With HSE06, we obtain for CrSc₃N₄ (P2/c, #13) a calculated smallest direct gap of 1.649 eV and a largest spin moment on one atom of 2.807 μB. With evGW0@r2SCAN, we obtain for PdCa₂H₄ (I4/mmm, #139) a calculated smallest direct gap of 0.827 eV. Calculations on W₂Ca₆N₆O (R3̄, #148) (at 6 GPa) with HSE06 yield a calculated smallest direct gap of 2.407 eV and a median energy of the optical transitions of 6.342 eV. Calculations on GaAgCl₄ (P1̄, #2) with HSE06+D3(BJ) yield a calculated smallest direct gap of 4.656 eV. Calculations on ordered InP₀.₂As₀.₆Sb₀.₂ (Imm2, #44) with r²SCAN (remark: doubtful: the gap is so narrow that the bands may be crossed or inverted) yield a calculated smallest direct gap of 0.045 eV. Calculations on PtSn₂ZrSe₈ (P2/m, #10) (at 1 GPa) with LAK yield a calculated smallest direct gap of 0.837 eV. Calculations on Hg₄ZnBeS₂Se₄ (Cm, #8) with r²SCAN yield a calculated smallest direct gap of 0.475 eV. Calculations on Cs₂SCl₂Br₄ (I4/mmm, #139) (on the lattice of Cs2SeCl2Br4) with GGA-PBEsol yield a calculated smallest direct gap of 1.885 eV. With TASK, we obtain for C₈H₁₂S₄ (P1̄, #2) a calculated smallest direct gap of 2.109 eV. With HSE06, we obtain for Cs₃H₂F (Immm, #71) a calculated smallest direct gap of 3.840 eV, a median energy of the optical transitions of 11.32 eV and an energy relative to the Cmcm structure of 0.63 meV/atom. Calculations on Li3GaN2 (Ia-3) (-1% biaxial strain in the (110) plane) with r2SCAN+D3(BJ) yield a calculated smallest direct gap of 3.118 eV. As measured, unstrained Li3GaN2 (cubic, Ia-3) has a band gap of 4.15 eV. Calculations on TaCl₃Br (C2/m, #12) with HSE06+D3(BJ) yield a calculated smallest direct gap of 2.127 eV, a shear modulus (Hill average) of 10.64 GPa, a Young's modulus (Hill average) of 27.15 GPa and a Poisson's ratio (Hill average) of 0.277. Calculations on AgSi2AsP2 (Cc) with GGA-PBEsol yield a calculated smallest direct gap of 0.474 eV. With HSE06, we obtain for ordered Cs₂Cd₀.₅Zn₀.₅Ge (C2/m, #12) a calculated smallest direct gap of 0.824 eV. Calculations on C₂Cl₄N₃P (Cmcm, #63) (at 2 GPa) with DD-PBE0 yield a calculated smallest direct gap of 5.978 eV. With r²SCAN, we obtain for Ga2Al2BAs5 (R3m) a calculated smallest direct gap of 0.399 eV.